First-principles data

Task: estimate the TASK result for the (100) facet of NbSr2O4 [I4/mmm] (6.0-Å-thick slab).
Answer: work function Φ 2.12 eV

Q: What does r2SCAN+D3(BJ)+SOC give for ordered Ta0.25Nb0.75Zn [I4mm]?
A: The DOS near E_F (about ±0.4 eV) is 0.780 states/eV per atom and the energy relative to the composition-weighted average of TaZn and NbZn in their P4/nmm forms is 0.668 meV/atom.

Q: What does HSE06 give for a neutral O vacancy (3-fold site) in Zr3PbO8 [I-42m] (24-atom cell)?
A: The largest host-atom relaxation distance is 0.790 Å.

Q: What does HISS give for the (110) facet of CuPdHf [I4mm] (11.9-Å-thick slab)?
A: The calculated E_gap is 0.00 eV.

Q: What does HSE12s give for the (110) facet of AlLa2Mg [Fm-3m] (10.8-Å-thick slab)?
A: The DOS near E_F (about ±0.2 eV) is 0.726 states/eV per atom.

Q: What does r2SCAN give for Al5CoTi [P4/mmm]?
A: The reflectance R at λ = 589 nm is 47.80 %, the RI at 589 nm is 3.358, the imaginary refractive index (589 nm) is 2.596, the RI at 193 nm is 1.138 and the imaginary refractive index (193 nm) is 2.909.

Task: estimate the PBEsol result for RbTcF6 [R-3m].
Answer: reflectance R at λ = 589 nm 8.089 %, RI at 589 nm 1.795, imaginary refractive index (589 nm) 0.001, RI at 193 nm 1.486 and imaginary refractive index (193 nm) 0.006

Q: What does r2SCAN give for the (100) facet of ReCs2FBr5 [I4mm] (7.5-Å-thick slab) (remark: not the ground state)?
A: The net magnetic moment μ is 0.33 Bohr magnetons per atom.